DFT results

| crystal | symmetry | theory | B0 [GPa] |
|---|---|---|---|
| CoPt₃ | No. 166 | r²SCAN | 249 |
| Ta₂CdC | No. 164 | r²SCAN | 173 |
| LiTlBaMgCrO4(AsO4)(PO4) | P-3 | r²SCAN | 49 |
| KTaMo2Se6 | P-62m | r2SCAN+rVV10 | 39 |